Formula	Case	Method	Remark	Energetically favored charge state with the Fermi level at the top of the valence band of amorphous In$_{2}$O$_{3}$ [e]
near-interface O vacancy with added SH, for a-HfO$_{2}$ on a-In$_{2}$O$_{3}$	0.6 Å into the a-In$_{2}$O$_{3}$ from interface 1	r²SCAN	one site in one model; shallow levels aren't counted; the passivant doesn't stay bonded at the defect; includes a wider rearrangement of the stack; its depth differs with its charge	5